First-principles data

Ba1 O6 Rh1 Si1 (P312) was studied in r2SCAN, where its lowest ω_opt(Γ) (< 0 if imaginary) equals 92.76 cm^-1. Cu2 Sn1 Te3 (Imm2) was studied in PET-MAD-S 1.6 (machine-learned potential), where its isotropic average of the lattice thermal conductivity tensor at 300 K equals 7.053 W/m·K and its mean phonon thermal conductivity κ_ph at 300 K, excluding phonon-isotope scattering equals 7.194 W/m·K. When Cu2 Sn1 Te3 (phase not stated) is measured, the thermal conductivity is 14.4 W/(m K) (sample with excess Te).